First-principles data

ZnHfO3 in R3c
functional: SevenNet-0 (machine-learned potential)
C44: 70.21 GPa
νH: 0.326
longitudinal acoustic velocity (polycrystalline average): 5.821 km/s
polycrystalline transverse sound velocity: 2.960 km/s
Debye temperature from elastic wave velocities: 433.4 K

La4Y2O9 in C2/m, at 5 GPa
functional: MACE-MPA-0 (machine-learned potential)
cell volume per atom: 15.0 Å³ per atom

ordered Zr0.25Ti0.75Se2 in P-4m2
functional: GFN1-xTB (tight binding)
lowest zone-centre optic mode frequency (negative when imaginary): -105.9 cm-1

ordered Al0.5InGa0.5O3 in R3, -4.5% biaxial strain in the (0001) plane, other dimensions held
functional: MACE-MPA-0 (machine-learned potential)
E_strained − E_unstrained: 74.40 meV per atom
average in-plane stress (tensile positive): -26.24 GPa

WP (tungsten monophosphide) in P63mc
functional: GGA-PBEsol
heat of formation: 0.07 eV per atom

In4P3As in Cm, +1% biaxial strain in the (001) plane
functional: r²SCAN
electron effective mass m*: 0.06 mₑ

Cs3Rb in Fm-3m
functional: CHGNet 0.3.0 (machine-learned potential)
cell volume per atom: 106.0 Å³ per atom

Ga3PO7 in R3m, +2% biaxial strain in the (0001) plane
functional: GFN1-xTB (tight binding)
E_strained − E_unstrained: 6.281 meV per atom
average in-plane stress (tensile positive): 4.188 GPa

Rb2SrCaBr6 in P21/c
functional: PBE+D3(BJ)
remark: doubtful: it includes the strain energy of another functional's geometry
heat of formation: -2.21 eV per atom

MgCdZn2O4 in P3m1, P3m1 order with 20% unlike pairs
functional: SevenNet-0 (machine-learned potential)
heat of formation: -1.63 eV per atom

GeSi2 in Imm2, at 1 GPa
functional: GFN1-xTB (tight binding)
lowest zone-centre optic mode frequency (negative when imaginary): 84.43 cm-1

AlAuLa in P63/mmc
functional: r²SCAN
heat of formation: -0.77 eV per atom